formula; symmetry; case; method; remark; ΔEf [eV/atom]
WReS2Se2; Pm; -; PBE+D3(BJ); -; -0.51
GaAlBP3; No. 156; -; PET-MAD-S 1.6 (machine-learned potential); -; -0.34
BiAlO3; No. 99; -; GGA-PBE; doubtful: it includes the strain energy of another functional's geometry; -1.93
C2GeSi; No. 12; -; GGA-PBE; -; 0.67
AlSc2N3; No. 71; -; GGA-PBE; doubtful: it includes the strain energy of another functional's geometry; -1.58
Sc3RuC4; No. 71; -; LDA; doubtful: it includes the strain energy of another functional's geometry; -0.57
Ta3Fe3C; No. 227; -; GGA-PBE; -; -0.34
CuTlF4; No. 166; -; SevenNet-0 (machine-learned potential); -; -1.52
SnSi5C6; No. 6; -; BLYP; doubtful: it includes the strain energy of another functional's geometry; -0.02
InGa2AlS6; No. 146; -; SevenNet-0 (machine-learned potential); -; -0.60
Ti2SiGe; No. 10; -; GGA-PBEsol; -; -0.57
WMo2VO8; No. 25; -; GGA-PBE; doubtful: it includes the strain energy of another functional's geometry; -1.95
Mo2Ti2S7Se; No. 156; -; optB88-vdW; doubtful: it includes the strain energy of another functional's geometry; -1.14
Hg3Te2S; No. 164; -; r²SCAN; doubtful; -0.02
Ge7Si5; No. 156; -; GGA-PBEsol; -; 0.03
Ga2AlN3; No. 156; P3m1 order with 17% unlike pairs; PET-OMAD-S+D3(BJ) (machine-learned potential); -; -0.97
Cd3ZnSe4; No. 156; -; revTPSS; doubtful: it includes the strain energy of another functional's geometry; -0.54
Bi2Sb2S3Te3; No. 8; -; LDA; -; -0.19
NiFe; No. 166; -; GGA-PBEsol; doubtful: it includes the strain energy of another functional's geometry; 0.03
CsLiCaF4; No. 123; -; GGA-PBE; -; -3.04
TaSi3Ge4; No. 215; -; SevenNet-0 (machine-learned potential); -; 0.31
SiWO5; No. 107; -; r²SCAN; doubtful: it includes the strain energy of another functional's geometry; -2.32
GeBiSbSe4; No. 119; -; MACE-MPA-0 (machine-learned potential); -; -0.20
YGa2N3; P3m1; -; r²SCAN; -; -0.80